Crystal, Case, Functional, Remark, Result
Al/Rh-terminated RhAl(110) with adsorbed CH2CHCC, -, r²SCAN+rVV10//rev-vdW-DF2, the same calculation in rev-vdW-DF2 missed its lab check, formation energy (against CH4(g) and H2(g)) 5.98 eV
interstitial H2O (molecular or as 2 OH) in a-In-Ga-Zn-O with In:Ga:Zn = 4:2:3, "at a site beside a void where it rests at charge 0 as two hydroxyls, with O bonded to In at 2.19 Å, In at 2.19 Å, Ga at 2.29 Å, and O bonded to In at 2.13 Å, In at 2.16 Å, Fermi level at the conduction band minimum, against water vapour", DFT-r2SCAN, "a learned potential made the glass; not checked against measurements, and a related check on crystals missed; without dispersion; one site in one model", formation energy (charge 0) -0.86 eV
an interstitial O2 molecule in amorphous In-Zn oxide (In:Zn = 1:2), "at a site beside a void where it rests at charge 0 as a triplet O2 molecule, with O bonded to Zn at 2.17 Å, Zn at 2.43 Å, and O bonded to no metal, Fermi level at the conduction band minimum, against O2 gas", DFT-HSE06, "a learned potential made the glass; not checked against measurements, and a related check on crystals missed; without dispersion; one site in one model", formation energy (charge 0) 1.30 eV; formation energy (charge -1) 0.34 eV; formation energy (charge -2) 0.26 eV
Si(CH3)2(N(CH3)2) adsorbed on the W(110) surface, -, RPBE//rev-vdW-DF2, the same calculation in rev-vdW-DF2 missed its lab check, "formation energy (against CH4(g), NH3(g), SiH4(g) and H2(g)) 2.05 eV"
Mo(cyclo[CCHCHCHCHCH])(CO)3 adsorbed on Mo(110) precovered with 11.4 O per nm², 1.75 nm² cell, r²SCAN+rVV10//rev-vdW-DF2, the same calculation in rev-vdW-DF2 missed its lab check on clean surfaces; the layer has a lower arrangement that the search missed, "formation energy (against Mo(s), CH4(g), H2O(g) and H2(g)) 12.96 eV; change in adsorption energy from the clean surface (positive if weaker) 4.24 eV"
acac adsorbed on Ni/Si-terminated NiSi(010) (axes b < a < c), acac: acetylacetonate, rev-vdW-DF2, this method missed its lab check, "formation energy (against CH4(g), H2O(g) and H2(g)) 2.53 eV"
CNH* on tetragonal MoSi2(110) (Mo/Si termination), -, r²SCAN+rVV10//rev-vdW-DF2, the same calculation in rev-vdW-DF2 missed its lab check, "formation energy (against CH4(g), NH3(g) and H2(g)) 1.83 eV"
an interstitial O2 molecule in amorphous In2O3, "at a site beside a void where it rests at charge 0 as a triplet O2 molecule, with O bonded to no metal, and O bonded to no metal, Fermi level at the conduction band minimum, against O2 gas", DD-PBE0, "a learned potential made the glass; not checked against measurements, and a related check on crystals missed; without dispersion; one site in one model; includes a lasting rearrangement of the glass", formation energy (charge -2) 0.77 eV
CH3CH2CH adsorbed on Ru(10-11), -, RPBE//rev-vdW-DF2, "the same calculation in rev-vdW-DF2 missed its lab check; some starts fell apart, so it may be short-lived", formation energy (against CH4(g) and H2(g)) 2.25 eV
CH2C(O)CHCCH(ads) on the mixed Sc–Si termination of ScSi(010) (unit cell edges c < a < b), -, rev-vdW-DF2, this method missed its lab check, "formation energy (against CH4(g), H2O(g) and H2(g)) 4.40 eV"
Rh(CH2CHCH2)(CO) adsorbed on Si-terminated MnP-type RhSi(011) (axes b < a < c), -, rev-vdW-DF2, this method missed its lab check, "formation energy (against Rh(s), CH4(g), H2O(g) and H2(g)) 3.17 eV"
Mo((CH3)3CNH)((CH3)3CN)(NH2) adsorbed on Mo/N-terminated β-Mo2N(001), -, optB88-vdW//rev-vdW-DF2, the same calculation in rev-vdW-DF2 missed its lab check; the program warned about an electronic state, "formation energy (against Mo(s), CH4(g), NH3(g) and H2(g)) 1.89 eV"
CH3CH2C adsorbed on Co/Si-terminated CoSi(100), -, RPBE//rev-vdW-DF2, the same calculation in rev-vdW-DF2 missed its lab check, formation energy (against CH4(g) and H2(g)) 3.45 eV
interstitial fluorine in amorphous indium gallium oxide (In:Ga = 3:1), "at a site where it rests at charge -1 as a fluoride ion, with F bonded to Ga at 2.02 Å, In at 2.39 Å, In at 2.44 Å, Fermi level at the conduction band minimum, against ½F2", DFT-r2SCAN, a learned potential made the glass; not checked against measurements; one site in one model, formation energy (charge -1) -2.52 eV
CHCHCHCHCHCH adsorbed on Co(0001), -, RPBE//rev-vdW-DF2, the same calculation in rev-vdW-DF2 missed its lab check, formation energy (against CH4(g) and H2(g)) 7.94 eV
O-site N in amorphous Ga-Zn mixed oxide ([Ga]:[Zn] = 1:2), "at an O site originally bonded to Ga at 1.86 Å, Ga at 1.87 Å, Zn at 2.00 Å, Fermi level at the conduction band minimum, against ½N2 and ½O2", DFT-HSE06, "a learned potential made the glass; not checked against measurements, and a related check on crystals missed; a single hole may be bound too weakly; one site in one model", formation energy (charge 0) 4.51 eV